Computed values

Formula	System	Method	Remark	A_iso(²⁹Si) [MHz]	A_dip(²⁹Si) (A∥ = A_iso + 2A_dip) [MHz]
4H-SiC	nearest-neighbor C_Si–F_C pair, 4H polytype, charge +2, spin 1/2, on the hexagonal site of Si and the quasi-cubic site of C, about Cs symmetry, nucleus: Si with 4 C at 1.88 to 1.93 Å, 3.03 Å from the atom with the most spin, mean of 2 alike	DD-PBE0 on HSE06 geometries	the isotropic part lacks core polarization	-30.6	-1.68